DFT results

DFT-PBEsol gives MoPd (No. 51) a ΔEf of -0.05 eV/atom. vdW-DF-cx gives SrCa2LaNi (No. 123) a ΔEf of -0.07 eV/atom. optPBE-vdW gives ScAuSn (P63mc) a ΔEf of -0.68 eV/atom. r²SCAN+rVV10 gives MgSrRh4 (No. 216) a ΔEf of -0.19 eV/atom. SevenNet-l3i5 (machine-learned potential) gives TaRuIrCu (No. 47) (remark: doubtful: it relaxed to a cell whose proportions differ from the given one's by over 8%) a ΔEf of -0.32 eV/atom. MS-B86bl gives IrGa2 (No. 71) a ΔEf of -0.39 eV/atom. WC gives ZrPdNiSi2 (No. 119) (remark: doubtful: it includes the strain energy of another functional's geometry) a ΔEf of -0.83 eV/atom. rev-vdW-DF2 gives Zr5TaAu2 (P-4m2) (remark: doubtful: it includes the strain energy of another functional's geometry) a ΔEf of -0.32 eV/atom. DFT-PBEsol gives MnFeNi4Cu2N2 (No. 139) (remark: not the ground state) a ΔEf of -0.09 eV/atom. DFT-HSE06 predicts that LiPbBr3 (No. 11) has a ΔEf of -1.32 eV/atom. DFT (LDA) gives LaRhPdAu (No. 47) a ΔEf of -0.63 eV/atom. DFT (LDA) gives SrCd2Sn2 (No. 139) a ΔEf of -0.36 eV/atom.